CaGe (space group Cmcm) was studied in r2SCAN+rVV10, where its modulus of rigidity equals 39 GPa and its elastic modulus equals 94 GPa.
ThMn2Ge2 (space group No. 139) was studied in r²SCAN, where its modulus of rigidity equals 64 GPa and its elastic modulus equals 158 GPa.
Hf2Cu2Ga3 (space group Cmcm) was studied in r²SCAN, where its modulus of rigidity equals 76 GPa and its elastic modulus equals 192 GPa.
Within r²SCAN, Mg2Ge2As3P (space group No. 5) is found to have a modulus of rigidity of 31 GPa and an elastic modulus of 79 GPa.
Y4In2O (space group No. 139) was studied in r2SCAN+rVV10, where its modulus of rigidity equals 45 GPa and its elastic modulus equals 112 GPa.
YIn2S4 (space group R-3m) was studied in r2SCAN+rVV10, where its modulus of rigidity equals 9 GPa and its elastic modulus equals 25 GPa.
ScTiN2 (space group No. 141) was studied in r²SCAN, where its modulus of rigidity equals 191 GPa and its elastic modulus equals 457 GPa.
Within r2SCAN+U, orthorhombic chromium(III) molybdate (space group No. 60) is found to have a modulus of rigidity of 34 GPa and an elastic modulus of 81 GPa.
NaSrAs (space group No. 189) was studied in r²SCAN, where its modulus of rigidity equals 29 GPa and its elastic modulus equals 69 GPa.
Within r2SCAN+rVV10, Co2Te3O8 (space group No. 15) is found to have a modulus of rigidity of 32 GPa and an elastic modulus of 82 GPa.
Ti6HgTl (space group No. 200) was studied in r²SCAN, where its modulus of rigidity equals 75 GPa and its elastic modulus equals 185 GPa.
NbW3 (space group No. 225) was studied in r²SCAN, where its modulus of rigidity equals 127 GPa and its elastic modulus equals 331 GPa.
RaNi2Zn (space group No. 51) was studied in r²SCAN, where its modulus of rigidity equals 22 GPa and its elastic modulus equals 56 GPa.
CuMg5O6 (space group No. 12) was studied in r2SCAN+U+rVV10, where its modulus of rigidity equals 103 GPa and its elastic modulus equals 258 GPa.
Within r2SCAN+rVV10, CuMg2AlSe4 (space group No. 31) is found to have a modulus of rigidity of 21 GPa and an elastic modulus of 56 GPa.
PrLuO3 perovskite was studied in r²SCAN, where its modulus of rigidity equals 76 GPa and its elastic modulus equals 196 GPa.
Li4CdO3 (space group No. 166) was studied in r²SCAN, where its modulus of rigidity equals 61 GPa and its elastic modulus equals 153 GPa.
Within r2SCAN+rVV10, Ca3Ga2Si3O12 garnet is found to have a modulus of rigidity of 95 GPa and an elastic modulus of 240 GPa.
Within r²SCAN, Ti5TaCo4 (space group No. 123) is found to have a modulus of rigidity of 79 GPa and an elastic modulus of 202 GPa.
Fe4Ti2O9 (space group No. 15) was studied in r2SCAN+U, where its modulus of rigidity equals 71 GPa and its elastic modulus equals 189 GPa.
Within r²SCAN, inverse Heusler Fe2CoSi (space group F-43m) is found to have a modulus of rigidity of 111 GPa and an elastic modulus of 285 GPa.
alpha-yttrium was studied in r²SCAN, where its modulus of rigidity equals 28 GPa and its elastic modulus equals 70 GPa. As measured, Y (P63/mmc) has a shear modulus of 25.5 GPa (α) and a Young's modulus of 66.2 GPa.
CaSnTeO6 (space group No. 149) was studied in r2SCAN+rVV10, where its modulus of rigidity equals 57 GPa and its elastic modulus equals 145 GPa.
Ba2Sc2O5 (space group No. 55) was studied in r²SCAN, where its modulus of rigidity equals 54 GPa and its elastic modulus equals 138 GPa.